Calculated properties

According to r2SCAN on HSE06 geometries, substitutional Au on the Si site in 4H-SiC (P6_3mc, hexagonal) (4H polytype, charge +1, spin 1, on the hexagonal site of Si, about Cs symmetry, nucleus: Si with 4 C at 1.86 to 1.89 Å, 3.78 Å from the atom with the most spin, mean of 2 alike) (remark: the ground state is unsure; the isotropic part lacks core polarization) has an isotropic ²⁹Si hyperfine parameter A_iso of 9.42 MHz and a silicon-29 dipolar hyperfine coupling constant (A∥ − A_iso)/2 of -0.16 MHz.